## Mn3Al in Fm-3m, #225
r²SCAN results
remark: not the ground state
mean Fermi velocity: 3.783 10⁵ m/s

## MoCu3 in Pmmm, #47
HSE06 results
mean Fermi velocity: 5.371 10⁵ m/s

## Sc2RuPd in P4/mmm, #123, in the Sc2RuNi lattice
BEEF-vdW results
remark: doubtful
mean Fermi velocity: 4.772 10⁵ m/s

## AgNi2Ga in P4/mmm, #123
WC results
remark: doubtful
mean Fermi velocity: 3.419 10⁵ m/s

## YGaSi2 in P4/mmm, #123, in the YGaAl2 lattice
LDA results
remark: doubtful
mean Fermi velocity: 6.902 10⁵ m/s

## Ti2CS in R3m, #160
r²SCAN results
mean Fermi velocity: 3.212 10⁵ m/s
Drude plasma energy (mean over directions): 1.531 eV
Drude plasma energy (in the basal plane): 1.677 eV
Drude plasma energy (along c): 1.189 eV
resistivity times mean free path, ρλ (mean over directions): 71.17 10⁻¹⁶ Ω m²
resistivity times mean free path, ρλ (in the basal plane): 58.61 10⁻¹⁶ Ω m²

## IrNi3 in Pm-3m, #221
r2SCAN+rVV10 results
remark: doubtful
mean Fermi velocity: 2.606 10⁵ m/s

## ordered In0.25Al0.75 in Cmmm, #65
HSE06 results
remark: doubtful
mean Fermi velocity: 12.56 10⁵ m/s

## ordered SrGa0.5Al0.5 in R3m, #160
r2SCAN-L results
remark: doubtful
mean Fermi velocity: 3.000 10⁵ m/s

## BaCuGe2 in R-3m
HSE06 results
mean Fermi velocity: 7.182 10⁵ m/s

## Sr2CuSi in R3m, #160
HISS results
remark: doubtful
mean Fermi velocity: 4.249 10⁵ m/s

## TiZrZn2 in Fm-3m, on the lattice of HfZrZn2
LDA results
remark: doubtful
mean Fermi velocity: 2.562 10⁵ m/s